DFT results

At the LAK on r2SCAN+rVV10 geometries level, HfS2 in space group P-3m1 doped to 6.2×10²⁰ cm⁻³ with V on the Hf sublattice (4.17% of sites) (layered bulk, neutral dopants in a periodic supercell, undoped r2SCAN+rVV10 lattice parameters, without SOC) (remark: not checked against measurements) shows a supercell magnetic moment per dopant atom of 1 μ_B, a spin magnetic moment at the V site of 1.17 μ_B and a moment carried by the atoms neighbouring vanadium of -0.14 μ_B.
At the r2SCAN on r2SCAN+rVV10 geometries level, 2H-MoTe2 (P63/mmc) with Br on 2.08% of the Te sites (5.4×10²⁰ cm⁻³) (bulk layered crystal, periodic array of neutral dopants, at the undoped r2SCAN+rVV10 lattice, site symmetry m, no spin-orbit coupling) (remark: not checked against measurements; another form is close in energy, and other methods may prefer it) shows a supercell magnetic moment per dopant atom of 0.99 μ_B, a spin magnetic moment at the Br site of 0.01 μ_B and a moment carried by the atoms neighbouring bromine of 1.20 μ_B.
According to TASK on r2SCAN geometries, Zn2SnO4 (P4122):Mo_Sn 25%, 3.1×10²¹ cm⁻³ (regularly spaced neutral dopants, constrained to the pristine r2SCAN cell, no SO coupling) (remark: not checked against measurements) has a supercell magnetic moment per dopant atom of 2 μ_B, a spin magnetic moment at the Mo site of 1.81 μ_B and a moment carried by the atoms neighbouring molybdenum of -0.05 μ_B.
According to DFT (r2SCAN), zinc-blende SiC (3C, F-43m) with 3.12% Be substitution on the Si sublattice (1.5×10²¹ dopants/cm³) (non-SOC calculation, ordered array of charge-neutral dopants, undoped r2SCAN cell parameters, dopant point group 3m) (remark: not checked against measurements; another form is close in energy, and other methods may prefer it; its carriers are neither clearly free nor bound) has a supercell magnetic moment per dopant atom of 0.90 μ_B, a spin magnetic moment at the Be site of 0.03 μ_B and a moment carried by the atoms neighbouring beryllium of 0.37 μ_B.
At the TASK on r2SCAN+rVV10 geometries level, 2H-WS2 (P63/mmc) with Cl on 1% of the S sites (3.7×10²⁰ cm⁻³) (bulk layered crystal, periodic array of neutral dopants, at the undoped r2SCAN+rVV10 lattice, site symmetry m, no spin-orbit coupling) (remark: not checked against measurements; another form is close in energy, and other methods may prefer it) shows a supercell magnetic moment per dopant atom of 1 μ_B, a spin magnetic moment at the Cl site of 0.07 μ_B and a moment carried by the atoms neighbouring chlorine of 0.79 μ_B.
At the HSE06 on r2SCAN geometries level, GaN (space group P63mc) doped with 2.7×10²¹ cm⁻³ Ti (6.25% of the Ga sublattice) (q = 0 dopants in a periodic supercell, undoped-host r2SCAN lattice parameters, site symmetry Cs, scalar-relativistic) (remark: not checked against measurements; another form is close in energy, and other methods may prefer it) shows a supercell magnetic moment per dopant atom of 1 μ_B, a spin magnetic moment at the Ti site of 0.85 μ_B and a moment carried by the atoms neighbouring titanium of -0.03 μ_B.
At the TASK on r2SCAN geometries level, Ta-doped rutile GeO2 (P42/mnm) with 6.25% of the Ge sites substituted (2.2×10²¹ cm⁻³) (regularly spaced neutral dopants, constrained to the pristine r2SCAN cell, no SO coupling) (remark: not checked against measurements) shows a supercell magnetic moment per dopant atom of 1 μ_B, a spin magnetic moment at the Ta site of 0.76 μ_B and a moment carried by the atoms neighbouring tantalum of -0.12 μ_B.
At the TASK on r2SCAN geometries level, ZnO (space group P63mc) doped with 1.2×10²¹ cm⁻³ Re (2.78% of the Zn sublattice) (periodic neutral doping, host r2SCAN lattice, site symmetry 1, without spin-orbit coupling) (remark: not checked against measurements; another form is close in energy, and other methods may prefer it) shows a supercell magnetic moment per dopant atom of 3 μ_B, a spin magnetic moment at the Re site of 2.51 μ_B and a moment carried by the atoms neighbouring rhenium of 0.18 μ_B.
At the HSE06 on r2SCAN geometries level, O-substituted BP (F-43m, P-site dopant fraction 6.25%, dopant concentration 2.7×10²¹ cm⁻³) (non-SOC calculation, ordered array of charge-neutral dopants, undoped r2SCAN cell parameters, dopant point group 3m) (remark: not checked against measurements) shows a supercell magnetic moment per dopant atom of 1 μ_B, a spin magnetic moment at the O site of 0.04 μ_B and a moment carried by the atoms neighbouring oxygen of 0.31 μ_B.
At the DFT (r2SCAN) level, GaN (P63mc) with Sn on 6.25% of the N sites (2.7×10²¹ cm⁻³) (periodic array of neutral dopants, at the undoped r2SCAN lattice, no spin-orbit coupling) (remark: not checked against measurements) shows a supercell magnetic moment per dopant atom of 0.52 μ_B, a spin magnetic moment at the Sn site of 0.16 μ_B and a moment carried by the atoms neighbouring tin of 0.09 μ_B.